Crystal  Case  Method  Remark  ⁶⁷Zn quadrupolar coupling constant C_Q [MHz]
InGaZnO<sub>4</sub> in a low-density amorphous state at 5.24 g/cm³  Zn atom (bonded to 4 O at 1.96 to 2.00 Å), defect-free, quenched sample 2  LAK on r2SCAN geometries  such values missed their lab check; a learned potential made the glass  26.6